We ran PBEsol on YScInN₃ [I4mm, #107] and found that its directionally averaged hole effective mass (harmonic mean) is 0.374 m_0, its modulus of rigidity (Hill average) is 110.8 GPa, its Young's modulus E in the Hill approximation is 275.3 GPa, its stiffness matrix element C11 is 345.6 GPa and its stiffness matrix element C12 is 75.80 GPa.
We ran SevenNet-l3i5 (machine-learned potential) on AlBN₂ [R3m, #160] and found that its B_0 is 252 GPa.